Computed values

| Crystal | Space group | experiment | Functional | Result |
|---|---|---|---|---|
| Sr2Mg2GeSi | P-6m2 | - | r²SCAN | magnitude of e²qQ/h at the Ge site 11.6 MHz; highest-frequency Ge NQR line 1.94 MHz; Si-site V$_{zz}$ 0.83 ×10²¹ V/m²; electric field gradient asymmetry η at the silicon nucleus 0.00 |
| K4P2O7 | P63/mmc | - | r²SCAN | ΔE(VB1–VB2) 0.00 eV |
| gillespite II (BaFeSi$_4$O$_{10}$) | - | - | r²SCAN+U | volume magnetization μ$_{0M}$ 0.21 T |
| TiVGaC | #187 | - | r²SCAN | magnitude of e²qQ/h at the V site 0.120 MHz; highest-frequency V NQR line 0.026 MHz; C-site V$_{zz}$ 0.08 ×10²¹ V/m²; electric field gradient asymmetry η at the carbon nucleus 0.00 |
| LaNiRhSnAs | #129 | - | r²SCAN | La-site V$_{zz}$ 6.42 ×10²¹ V/m²; electric field gradient asymmetry η at the lanthanum nucleus 0.00; magnitude of e²qQ/h at the La site 32.0 MHz; highest-frequency La NQR line 6.85 MHz; Ni-site V$_{zz}$ 1.12 ×10²¹ V/m²; electric field gradient asymmetry η at the nickel nucleus 0.00 |
| Ag$_4$Sn$_2$Se$_5$ | #166 | - | r²SCAN+rVV10 | Sn-site V$_{zz}$ 0.66 ×10²¹ V/m²; electric field gradient asymmetry η at the tin nucleus 0.00 |
| BaCa$_2$VF$_8$ | #10 | - | r²SCAN+U | n-type DOS effective mass 0.37 m_0; N$_c$ at 300 K 5.5e+18 cm⁻³; separation between the lowest conduction band and the next one of the same spin 0.59 eV; spin splitting between the conduction band edges 0.13 eV; effective mass (holes) 8.4 m_0; DOS effective mass m*$_{DOS}$ (holes) 8.4 m_0 |
| VWRh$_6$ | #123 | - | r²SCAN | bare Drude plasma energy 5.60 eV; lowest-energy plasmon 9.65 eV; solar absorptance at zero transmittance 30 %; daylight transmittance of a 10 nm film 6 %; spectral width of the hyperbolic regime 0.00 eV; mean imaginary part of the interband dielectric function from 800 to 2500 nm 60 |
| ScHfCu4 | P4/mmm | - | r²SCAN | average atomic basin volume of scandium from Bader analysis 10.7 Å³; average atomic basin volume of hafnium from Bader analysis 14.1 Å³; average atomic basin volume of copper from Bader analysis 16.1 Å³ |
| Tl$_2$Ba$_2$O$_5$ | #62 | - | r²SCAN | shear modulus 29.5 GPa; Young's modulus E 78.7 GPa; ν 0.33; volumetric mass density 7.67 g/cm³; inverse volume compressibility 78.7 GPa; elastic anisotropy (universal index) 0.06 |
| Cs$_2$ZrBr$_2$F$_4$ | #139 | - | r²SCAN+rVV10 | ΔE(VB1–VB2) 0.00 eV |
| SrPtP$_2$ | #63 | - | r²SCAN | 5d orbital population per Pt atom (occupied states) 8.9; occupied Pt 5d band center relative to the Fermi level -4.31 eV; 3p orbital population per P atom (occupied states) 3.9; occupied P 3p band center relative to the Fermi level -4.42 eV |
| rhombohedral barium metatitanate | - | BaTiO3 (perovskite, P4mm): band gap 3.3 eV (approximate); BaTiO3 (tetragonal, P4mm): smallest direct gap 3.13 eV (single crystal, 298 K, from k^2 extrapolation, optical absorption edge) | HSE | theoretical minimum direct band gap 4.33 eV; theoretical SOC-corrected band gap 3.95 eV |
| Y$_{14}$Ge$_4$O$_{29}$F$_5$ | #1 | - | r²SCAN | volume magnetization μ$_{0M}$ 0.080 T |
| CsRbH2 | P4/mmm | - | r²SCAN+rVV10 | ΔE(VB1–VB2) 0.21 eV |
| Li2PbVCl6 | R3 | - | r²SCAN+U | net magnetization 0.00 μB per atom |